Computed values

* CuAlBr4 (cuprous aluminum tetrabromide) (space group I-4, no. 82): DFT (PBEsol) C33 21.53 GPa, C44 11.43 GPa, ν_H 0.196, polycrystalline P-wave velocity 2.161 km s⁻¹, polycrystalline shear wave velocity 1.329 km s⁻¹, elastic Debye temperature θ_D 142.5 K